At the r2SCAN+rVV10 level, a neutral Cd vacancy in Mg2CdTe3 (space group Cc) (Cd-rich) shows an E$_{form}$ of 3.41 eV. According to r²SCAN, a neutral O monovacancy in palladium(II) metaarsenate (space group P$\bar{3}$1m) (at the O-rich extreme) has an E$_{form}$ of 3.74 eV. According to r²SCAN, a neutral Mg vacancy in BaMg2Au3 (space group Cmcm) (Mg-rich) has an E$_{form}$ of 1.52 eV. At the r²SCAN level, a neutral Te monovacancy in Cu$_2$CdGeTeS$_3$ (space group Cm) (at the Te-rich extreme) shows an E$_{form}$ of 1.50 eV. According to r2SCAN+rVV10, a neutral Se monovacancy in Cu$_2$CdSiSe$_4$ (space group Pmn2$_1$) (at the Se-rich extreme) has an E$_{form}$ of 2.68 eV. According to r²SCAN, a neutral Sn monovacancy in CaAu$_4$Sn$_{12}$ (space group Im$\bar{3}$) (at the Sn-rich extreme) has an E$_{form}$ of 1.38 eV. According to r2SCAN+rVV10, a neutral Mg monovacancy in MgCdSe$_2$ (space group I$\bar{4}$2d) (at the Mg-rich extreme) has an E$_{form}$ of 5.41 eV. At the r²SCAN level, a neutral Mn monovacancy in Ca$_2$MnPt$_2$ (space group Immm) (at the Mn-rich extreme) shows an E$_{form}$ of 1.08 eV. According to r2SCAN+rVV10, a neutral N monovacancy in antiperovskite Mg$_3$AsN (space group Pm$\bar{3}$m) (at the N-rich extreme) has an E$_{form}$ of 4.48 eV. According to r2SCAN+U, a neutral Cr monovacancy in eskolaite (chromic oxide) (at the Cr-rich extreme) has an E$_{form}$ of 6.86 eV. According to r²SCAN, a neutral N vacancy in Y3InN (space group Cmcm) (N-rich) has an E$_{form}$ of 4.14 eV. According to r2SCAN+rVV10, a neutral S monovacancy in HgCd$_2$S$_3$ (space group Cc) (at the S-rich extreme) has an E$_{form}$ of 1.94 eV. At the r2SCAN+rVV10 level, a neutral Y monovacancy in LiYS$_2$ (space group R$\bar{3}$m) (at the Y-rich extreme) shows an E$_{form}$ of 9.47 eV. At the r2SCAN+rVV10 level, a neutral Zn vacancy in CsLaZnTe3 (space group Cmcm) (Zn-rich) shows an E$_{form}$ of 2.31 eV. At the r²SCAN level, a neutral O vacancy in NaNb2O4(AsO4) (space group P21/c) (O-rich) shows an E$_{form}$ of 2.42 eV. At the r2SCAN+rVV10 level, a neutral Se monovacancy in CsBiMgSe$_3$ (space group P2$_1$/m) (at the Se-rich extreme) shows an E$_{form}$ of 1.93 eV.